Calculated properties

At the r2SCAN ΔSCF on r2SCAN+rVV10 geometries level, an O atom (in OH; bonded to H, and to Si of the surface; donating an H bond to O) of reacted H2O2 (split into CH4O (with CH3 from the slab, with no bond to the surface) and OH (on Si)) on (101) surface of α-cristobalite SiO₂ bearing 2.4 trimethylsiloxy and 2.4 OH groups per square nanometer (coverage 0.61 per nm²) (remark: its lab check passed, but had no case like this; one of several forms of this termination; other products may be lower) shows an O 1s core ionization energy (relative to the vacuum level of the surface with no adsorbate, calibrated using one experimental peak) of 536.25 eV, an O 1s binding energy shift relative to the substrate peak of -1.02 eV, an initial-state component of the O 1s binding energy shift with respect to the substrate line of -1.29 eV and an O 1s XPS shift due to final-state effects, measured from the substrate's own peak of 0.27 eV.
At the r2SCAN ΔSCF on r2SCAN+rVV10 geometries level, an O atom (in C5H7O2; bonded to C, and to Hf of the surface; accepting an H bond from O) of reacted acetylacetone (enol) (split into C5H7O2 (on Hf) and H (on O)) on bare m-HfO₂(001) surface (coverage 0.95 per nm²) (remark: its lab check passed, but had no case like this; the surface is metastable, as it has a lower form; other products may be lower) shows an O 1s core ionization energy (relative to the vacuum level of the surface with no adsorbate, calibrated using one experimental peak) of 538.04 eV, an O 1s binding energy shift relative to the substrate peak of 1.99 eV, an initial-state component of the O 1s binding energy shift with respect to the substrate line of 1.29 eV and an O 1s XPS shift due to final-state effects, measured from the substrate's own peak of 0.70 eV.